First-principles data

| crystal | case | theory | remark | result |
|---|---|---|---|---|
| bare Mo(110) | reaction Si(NCO)4 → Si(NCO)3* + NCO* at a full inhibitor layer of butanethiol (bound by BuSH → C4H9S* + ½ H2; 5.9 per nm²), 1.54 nm² cell, gas at 10 Pa | transition-state theory on rev-vdW-DF2//r2SCAN+rVV10 | not checked against measurements; from a constrained structure, not a true saddle; its electronic state is in doubt; the inhibitors move aside, over an unknown barrier; the top may be a constrained point on the way into the layer; with estimated vibrations | log10 of the net rate per site in s⁻¹, ignoring competing reactions (150 °C) -40.1; log10 of the net rate per site in s⁻¹, ignoring competing reactions (250 °C) -33.7; log10 of the net rate per site in s⁻¹, ignoring competing reactions (350 °C) -29.2 |
| clean Cu(111) surface | reaction C5H9O2* → C4H9* + CO2 at a full inhibitor layer of pivalic acid (bound by tBuCOOH → C5H9O2* + ½ H2; 3.4 per nm²), supercell area of 1.48 nm² | transition-state theory on optB88-vdW//r2SCAN+rVV10 | r2SCAN+rVV10 missed its lab check on layers' densities and losses; faster ways of decomposing weren't searched; with estimated vibrations | log10 of the net rate per site in s⁻¹, ignoring competing reactions (150 °C) -19.8; log10 of the net rate per site in s⁻¹, ignoring competing reactions (250 °C) -13.5; log10 of the net rate per site in s⁻¹, ignoring competing reactions (350 °C) -9.2; log10 of the net rate per site in s⁻¹, ignoring competing reactions (450 °C) -6.1 |
| a-Al$_2$O$_3$ with a surface OH coverage of 7.2 per nm² | reaction O-[C3H9Si]* + ZnEt2 → O-ZnEt* + [C3H9Si]Et (ZnEt2 = diethylzinc) at a full inhibitor layer of (dimethylamino)trimethylsilane (bound by SiMe3(NMe2) + H* → SiC3H9* + C2H7N; 2.7 per nm²), supercell area of 1.11 nm² | HSE06-D3(BJ)//r2SCAN+rVV10 | not checked against measurements; one patch of a glass that a learned potential made; the slab has a lower form | transition-state energy (relative to the separated reactants) 1.26 eV; activation barrier (from the adsorbed state) 2.05 eV; reaction energy (from the separated reactants to the adsorbed products) -0.25 eV; reaction energy (from the separated reactants to the separated products) 0.46 eV |
| bare TiN(100) | reaction MoCl5 → MoCl4* + Cl* at a full inhibitor layer of phenol (bound by phenol → C6H5O* + ½ H2; 5.6 per nm²), less one molecule per cell,, 1.78 nm² cell, gas at 10 Pa | transition-state theory on rev-vdW-DF2//r2SCAN+rVV10 | not checked against measurements; each molecule is taken to wait as the bound ion; from a constrained structure, not a true saddle; the top may be a constrained point on the way into the layer; with estimated vibrations | log10 of the reverse rate constant in s⁻¹ (400 °C) -11.0; log10 of the reaction probability per collision (400 °C) -11.6 |
| hydroxylated rutile SnO$_2$(110) surface, terminal OH density 4.7 nm⁻² and bridging OH density 4.7 nm⁻² | reaction Mo(CO)6 → Mo(CO)5* + CO, supercell area of 1.29 nm² | rev-vdW-DF2//r2SCAN+rVV10 | not checked against measurements; sensitive to the slab's thickness | reaction energy (from the separated reactants to the adsorbed products) 0.68 eV; reaction energy (from the separated reactants to the separated products) 0.57 eV |
| GaN(0001) with 3/4 ML OH and 1/4 ML H$_2$O on the top-layer Ga atoms | tetrakis(dimethylamido)hafnium adsorbed, A = 1.05 nm², P = 10 Pa | transition-state theory on r2SCAN+rVV10 | not checked against measurements; a lower, reacted state exists; the polar slab has an unscreened field; the slab has a lower form | log10 of the equilibrium fractional coverage by the intact molecule, ignoring reactions (250 °C) -8.9 |
| non-crystalline RuO$_2$ skin on Ru(0001) carrying 3.8 OH groups per nm² (native oxide of ruthenium, modelled) | bis(ethylcyclopentadienyl)ruthenium adsorbed on a full inhibitor layer of bis(dimethylamino)dimethylsilane (bound by SiMe2(NMe2)2 + H* → SiC4H12N* + C2H7N; 1.9 per nm²), supercell area of 1.57 nm² | transition-state theory on r2SCAN+rVV10 | not checked against measurements; one patch of a glass that a learned potential made; with estimated vibrations | Arrhenius activation energy of molecular desorption (250 °C) 0.71 eV; log10 of the prefactor of molecular desorption in s⁻¹ (250 °C) 18.2; log10 of the rate constant of molecular desorption in s⁻¹ (150 °C) 9.7; log10 of the rate constant of molecular desorption in s⁻¹ (250 °C) 11.4; log10 of the rate constant of molecular desorption in s⁻¹ (350 °C) 12.5 |
| clean W(110) surface | reaction ZrCl4 → ZrCl3* + Cl* at a full inhibitor layer of butanethiol (bound by BuSH → C4H9S* + ½ H2; 6.1 per nm²), A = 1.48 nm², P = 10 Pa | transition-state theory on r2SCAN+rVV10 | not checked against measurements; from a constrained structure, not a true saddle; the top may be a constrained point on the way into the layer; with estimated vibrations | Arrhenius activation energy of the reaction from the adsorbed state (250 °C) 3.59 eV; log10 of the prefactor of the reaction from the adsorbed state in s⁻¹ (250 °C) 12.1; log10 of the rate constant of the reaction from the adsorbed state in s⁻¹ (250 °C) -22.4; log10 of the reaction probability per collision (250 °C) -36.1 |